| Compound | Space group | Method | Electron complexity factor (G0W0) | Smallest principal electron effective mass (G₀W₀) [m₀] | Assured electron complexity factor (G0W0) | Assured electron density-of-states effective mass (G0W0) [m₀] |
|---|---|---|---|---|---|---|
| ThTa2O7 | C2/m | G0W0 from r2SCAN | 3.7 | 0.35 | 3.1 | 1.77 |